Task: estimate the Stillinger-Weber (force field) result for Cd4HgS4Se (R3m, no. 160).
Answer: cell volume per atom 25.4 Å^3/atom

Q: What does r²SCAN give for Ti2MoAl3 (Cmmm, no. 65)?
A: The cell volume per atom is 15.6 Å^3/atom.

Task: estimate the GGA-PBEsol result for Cs2MgPbAs2 (P-4m2, no. 115).
Answer: cell volume per atom 33.8 Å^3/atom

Task: estimate the r²SCAN+D3(BJ) result for Ru2AgAu3O10 (Pmm2).
Answer: cell volume per atom 14.5 Å^3/atom